Simulation summary

r2SCAN gives N_O near the a-Al₂O₃/a-In₃GaZn₂O₈ interface (a-In₃GaZn₂O₈ side, 2.4 Å from interface 1, local coordination 2 Ga + 1 Zn) (remark: one site in one model; the glass itself may hold the carrier; includes a wider rearrangement of the stack; not converged with the cell's size; its depth differs with its charge; the same calculation in HSE06 missed its lab check) a transition level above valence band of amorphous In3GaZn2O8 (+5/0) of 0.94 eV.